formula  space group  case  functional  remark  result
Hf3CrAl3Ge2 (hafnium chromium aluminum germanide)  P31m  neutral Hf self-interstitial (Hf_i), calculated in a cell of 27 atoms  AM05  -  electronic density of states near the Fermi level (within about 0.4 eV) 0.586 states/eV per atom
intermetallic Ti6MoCu  I4/mmm  neutral Cu vacancy (V_Cu), calculated in a cell of 32 atoms  r2SCAN  -  electronic density of states near the Fermi level (within about 0.4 eV) 1.221 states/eV per atom
ordered Ga1.5Al0.5Se0.5Te2.5  Cm  As-on-Te substitution (As_Te) (site 2 of 5), 1 out of 15  SCAN+rVV10  doubtful: it includes the strain energy of another functional's geometry  substitution energy 0.59 eV
wolframite-type TaScO4  -  As-on-O substitution (As_O) (next to 2 Sc and 1 Ta), 1 out of 16  r2SCAN+D3(BJ)  -  cell spin magnetic moment 1 μB; largest local magnetic moment (spin contribution) 0.414 μB
(110) thortveitite-type Co2P2O7 surface  -  slab thickness = 10.0 Å  PBEsol  -  largest local magnetic moment (spin contribution) 2.578 μB
PuCl3  P63/m  (0001) surface, 4.2 Å film  r2SCAN  doubtful: it includes the strain energy of another functional's geometry  surface energy 0.11 J m-2
ordered PdTeSe0.5S0.5  P21  neutral S vacancy (V_S), 24-atom supercell, referenced to the pure elements  HSE06  doubtful: it includes the strain energy of another functional's geometry  defect formation energy 2.15 eV
ordered Cd0.75Zn0.25S0.75Se0.25  Amm2  -  HSE06  -  unit-cell parameter a 4.116 angstrom; cell parameter along the b axis 8.260 angstrom; c 11.69 angstrom
TiVW  P4/nmm  (100) surface, 9.3 Å film  PET-OMAD-S (machine-learned potential)  -  surface energy 2.63 J m-2
Ru2Al3  I4/mmm  Mo substituting for Al (next to 6 Al and 8 Ru), 1 in 15  rev-vdW-DF2  -  electronic density of states near the Fermi level (within about 0.4 eV) 0.256 states/eV per atom
(100) PbAgSeF surface  P4/nmm  slab thickness = 8.2 Å  vdW-DF3-opt2  -  conduction band minimum below the vacuum level 3.70 eV
ordered In0.5Ga0.5Se  P3m1  -  r2SCAN+D3(BJ)  -  unit-cell parameter a 3.881 angstrom; c 16.53 angstrom
CsLiHgF6 (cesium lithium mercury fluoride)  P312  -  HSE06  doubtful: the cells may differ in a second way, such as a distortion that only some of them made, so their differences needn't come from the stated change  electronic density of states near the Fermi level (within about 0.4 eV) 0.560 states/eV per atom
(11-20) ordered TaW0.5Mo0.5P2 surface  P-6m2  slab thickness = 4.9 Å  r2SCAN+rVV10  -  electronic density of states near the Fermi level (within about 0.2 eV) 0.533 states/eV per atom
CdSn5Se6 (cadmium tin selenide)  C2/m  -  r2SCAN  -  unit-cell parameter a 7.331 angstrom; cell parameter along the b axis 12.63 angstrom; c 7.354 angstrom; mass per unit volume 6.105 g cm⁻³; average nearest-neighbor distance 2.900 angstrom; interaxial angle β in the conventional cell 109.5 °
(101) intermetallic Ir8Pt surface  I4/mmm  slab thickness = 3.5 Å  PBEsol  -  vacuum work function 5.23 eV